* V2Se5 (space group I4/mmm), P = 4 GPa: DFT (PBE) electronic DOS in a window of about ±0.2 eV centered on the Fermi energy 0.678 states/eV per atom
* ZnCd3Te4 (space group Cm), +3% (001) biaxial strain, out-of-plane dimension fixed: GLLB-SC hole effective mass (harmonic mean over directions) 0.236 m₀
* BiGaNi2 (space group Pmn2_1): DFT (PBE) electronic DOS in a window of about ±0.2 eV centered on the Fermi energy 0.612 states/eV per atom
* AgMn3N (space group P-4m2): DFT (PBE) magnetic moment per atom 0.00 μB/atom